According to r²SCAN, a regular Si-Si bond with added S near the interface of SiO2 on Si(001) (model 3) (1.6 Å into the Si from interface 1) (remark: one site in one model; shallow levels aren't counted) has a stable charge state throughout the Si band gap of 0.00 e.